crystal & space group & case & method & remark & result \\
\hline
gaseous AlMe(PH3) & - & name: methyl(phosphine)aluminium & PBE0-D3(BJ)//ωB97X-D3(BJ) & not checked against measurements & IP_vert 6.96 eV; adiabatic IP 6.47 eV \\
amorphous phase of In-Ga-Zn-O with 3:1:2 cation stoichiometry & - & O atom (bonded to 1 In, 1 Ga and 2 Zn; 2.90 Å from the defect) at interstitial H (charge -1; as a hydroxyl; nearest metals Zn at 2.3 Å, Zn at 2.5 Å, In at 2.8 Å, In at 2.8 Å and Zn at 2.9 Å) & HSE06 on r2SCAN geometries & such values missed their lab check; a learned potential made the glass; it may ionize in a larger cell; metals trap two of the electrons, and in HSE06 such forms are almost never as stable as charge +1 & ¹⁷O quadrupole coupling constant (C_Q) -3.67 MHz \\
Mo((CH3)3CN)2(N(CH3)2)2 adsorbed on Mo(110) precovered with 14.3 Zn per nm² & - & in-plane cell area 1.75 nm² & r2SCAN+rVV10//rev-vdW-DF2 & the same calculation in rev-vdW-DF2 missed its lab check on clean surfaces; it binds differently on the clean surface & change in adsorption energy relative to the clean surface (positive = weaker binding) 3.54 eV \\
reaction 2 TiAl(s) + H2(g) → TiAl2(s) + TiH2(s) & - & - & RPBE//rev-vdW-DF2 & not checked against measurements & reaction energy (electronic) -0.86 eV; reaction free energy ΔG(T = 200 °C, p$_{i}$ = 1 bar for each gas) -0.08 eV; reaction free energy ΔG(T = 300 °C, p$_{i}$ = 1 bar for each gas) 0.07 eV; reaction free energy ΔG(T = 400 °C, p$_{i}$ = 1 bar for each gas) 0.22 eV \\
head-to-tail 90° (101) domain wall in tetragonal PbTiO$_{3}$ containing a substitutional Fe_Ti defect & - & net defect charge -1, site x = 0.5, y = 0.5, z = 0.5 in the nonpolar parent's cell, 89 Å² of domain boundary per defect & HSE06 on r2SCAN+rVV10 geometries & not checked against measurements; the periodic cell distorts the wall's potential step; uncorrected for its images' field, which can attract the wall & defect–wall interaction energy, with attraction counted as positive 0.054 eV; absolute energy difference between the two domains 0.006 eV \\
a free-standing (111) film of 4 cation layers cut from cubic P-43m HfO2 & - & bare, held to its symmetry & one-shot HSE06 on r2SCAN+rVV10 orbitals and geometries & not checked against measurements & bulk energy of the parent phase with respect to monoclinic P21/c bulk 184.8 meV per cation \\
gas-phase reaction AlCl2(OCH2CF3) → AlCl2 + OCH2CF3 & - & - & a collision-limit estimate on CCSD(T)//PBE0-D3(BJ) & not checked against measurements & log10(k∞,max/s⁻¹) at 200 °C -35.0; log10(k∞,max/s⁻¹) at 300 °C -25.4; log10(k∞,max/s⁻¹) at 400 °C -18.7 \\
layer of adsorbed C5H5 on an Ir(211) slab & - & in-plane cell area 1.09 nm² & optB88-vdW//rev-vdW-DF2 & not checked against measurements; a forced packing, past saturation & average formation energy per adsorbed species at 4.6 per square nanometre, relative to CH$_{4}$ and H$_{2}$ in the gas phase 4.94 eV; average formation energy per adsorbed species at 5.5 per square nanometre, relative to CH$_{4}$ and H$_{2}$ in the gas phase 5.55 eV \\
B-Ta2O5 & C2/c & interstitial Zn & DD-RSH-CAM & a lower state may be missing; this method missed its lab check on levels & ZPL (h⁺ capture at q = +1) 5.06 eV; reorganisation energy λ for hole capture by a centre of charge +1 0.69 eV; average phonon energy for hole capture in charge state +1 90 meV; lower-bound estimate of the Huang–Rhys parameter S for hole trapping in charge state +1 7.7; ΔE$_{b}$ (classical, nonradiative hole capture, q = +1) 6.89 eV; vertical emission energy for radiative hole capture by the +1 state 4.37 eV \\
F(ads) on Rh(211) & - & - & RPBE//rev-vdW-DF2 & the same calculation in rev-vdW-DF2 missed its lab check on binding energies & adsorption Gibbs free energy ΔG$_{ads}$(T, p) at T = 200 °C and p = 10 Pa, harmonic approximation -2.85 eV; adsorption Gibbs free energy ΔG$_{ads}$(T, p) at T = 300 °C and p = 10 Pa, harmonic approximation -2.65 eV; adsorption Gibbs free energy ΔG$_{ads}$(T, p) at T = 400 °C and p = 10 Pa, harmonic approximation -2.44 eV \\
gadolinium-doped wurtzite AlN (25% of cation sites) & - & cell and ions relaxed to zero stress, one Al$_{36}$Gd$_{12}$N$_{48}$ SQS cell, single ferroelectric domain & PBEsol & not checked against measurements & elastic tensor component C$_{11}$ 263 GPa; elastic tensor component C$_{12}$ 126 GPa; elastic tensor component C$_{13}$ 114 GPa; elastic tensor component C$_{33}$ 250 GPa; elastic tensor component C$_{44}$ 75 GPa \\
gas-phase reaction Sn(OtBu)4 + H2S → Sn(OtBu)3(SH) + tBuOH & - & - & r2SCAN-D4//PBE0-D3(BJ) & not checked against measurements & ΔH$_{rxn}$ at 298 K -23.7 kJ mol⁻¹ \\